Calculated properties

When Y4Se3SCl4 (Fmm2) is calculated with LDA, the volume per atom is 26 Å³ per atom.
When NaAgCdSiS2Se2 (P1) is calculated with r2SCAN, the static dielectric constant ε0 is 8.
When trigonal Al3B3As4Sb2 (No. 156) is calculated with TM, the formation energy from the elements is 0.2 eV/atom.
We ran SevenNet-0 (machine-learned potential) on tetragonal Fe4Pd6ZnAg intermetallic (No. 139) and found that its B0 is 165 GPa.
When CdIr2Sn2 (P-3m1) is calculated with HSE06 (remark: without LO-TO splitting), the ω_max(Γ) is 196 cm^-1.
We ran PBEsol on orthorhombic MoIr5 intermetallic (No. 65) and found that its electronic DOS in a window of about ±0.2 eV centered on the Fermi energy is 0.727 states/eV per atom, its modulus of rigidity (Hill average) is 229.9 GPa, its Hill Young's modulus EH is 571.4 GPa, its νH is 0.243, its isotropic aggregate VP is 5.730 km s⁻¹ and its shear sound speed (polycrystalline) is 3.340 km s⁻¹.
When tetragonal CaHf2Pt2 intermetallic (No. 139) is calculated with HSEsol (remark: without LO-TO splitting), the ω_max(Γ) is 192 cm^-1.
When monoclinic calcium selenide CaSe2 (No. 12) is calculated with HSE06, the calculated direct gap Eg,dir is 0.993 eV.
We ran HSE06 on rhombohedral calcium stannate (CaSnO3) (No. 161) and found that its lowest optical phonon frequency at Γ (imaginary shown as negative) is 170.0 cm^-1.
We ran PET-OMAD-S (machine-learned potential) on Pd5Sn (C2) and found that its lowest optical phonon frequency at Γ (imaginary shown as negative) is 81.71 cm^-1.
We ran r2SCAN on tetragonal AgCu2AsTe4 (No. 121) ((001) plane strained biaxially by -0.8%) and found that its electronic DOS in a window of about ±0.2 eV centered on the Fermi energy is 0.217 states/eV per atom, its total energy per atom referenced to zero strain is 0.681 meV atom⁻¹ and its mean in-plane stress σ∥ (positive = tensile) is -0.453 GPa.
When Cs2MgIBr3 (Immm) is calculated with r2SCAN, the electron effective mass m* is 0.40 m_e.
We ran SevenNet-l3i5 (machine-learned potential) on K2AuF (R-3m) and found that its c44 is 9.78 GPa, its νH is 0.224, its isotropic aggregate VP is 2.156 km s⁻¹, its shear sound speed (polycrystalline) is 1.286 km s⁻¹ and its Debye temperature (elastic) is 138.9 K.
When monoclinic yttrium gallium nitride YGaN2 (No. 10) is calculated with OFR2, the electron effective mass m* is 0.14 m_e.
When Cu2ZnSiS4 (Pc) (-0.75% biaxial strain in the (001) plane) is calculated with PBEsol (remark: without LO-TO splitting), the ω_max(Γ) is 511 cm^-1.
When cubic Mg4TeSe3 (No. 221) is calculated with TASK, the calculated electronic band gap is 3.4 eV.
We ran HSE06+D3 on trigonal TlSiS3 (No. 162) and found that its calculated direct gap Eg,dir is 1.816 eV.
When hexagonal Ti2Hf3CN4 (No. 187) is calculated with PET-OMat-S (machine-learned potential), the modulus of rigidity (Hill average) is 90.27 GPa, the Hill Young's modulus EH is 238.8 GPa, the c11 is 407.9 GPa, the c12 is 122.2 GPa, the c13 is 96.61 GPa and the c33 is 590.9 GPa.
When alpha-platinum dioxide (No. 186) ((0001) plane strained biaxially by -1%) is calculated with r2SCAN+D3(BJ), the lowest optical phonon frequency at Γ (imaginary shown as negative) is 33.55 cm^-1, the κl,avg (300 K) is 304.6 W m-1 K-1, the phonon thermal conductivity perpendicular to the c-axis at 300 K is 455.0 W m-1 K-1 and the mean phonon thermal conductivity κph at 300 K, excluding phonon-isotope scattering is 328.0 W m-1 K-1.
We ran PBEsol on hexagonal Ta4AuC2S (No. 187) and found that its B0 is 236 GPa.
When monoclinic Al3GaP2Sb2 (No. 5) is calculated with HSE06, the calculated electronic band gap is 1.8 eV.
When rhombohedral C9Si (No. 160) is calculated with r2SCAN, the lowest optical phonon frequency at Γ (imaginary shown as negative) is 239.2 cm^-1.
When monoclinic In5P4Sb (No. 8) (uniaxial strain ∥ [100]: +3%, transverse dimensions constant) is calculated with PET-OMAD-S+D3(BJ) (machine-learned potential), the lowest optical phonon frequency at Γ (imaginary shown as negative) is 43.75 cm^-1.
We ran HSE06 on monoclinic scandium dioxide (ScO2) (No. 12) (uniaxial [100] strain of -1.5%) and found that its a is 6.454 angstrom, its unit-cell parameter b is 3.384 angstrom, its cell parameter along the c axis is 5.771 angstrom, its density is 4.077 g/cm^3, its mean nearest-neighbour distance is 1.867 angstrom and its distance from oxygen to the closest atom in its first coordination shell is 1.423 angstrom.